{"formula": "Mo4S5Te3", "sg": "P3m1", "case": "neutral Te vacancy (site 1 of 3), 36-atom cell", "xc": "r2SCAN+D3(BJ)", "calculated energy of the lowest unoccupied state relative to the highest occupied state [eV]": 0.000}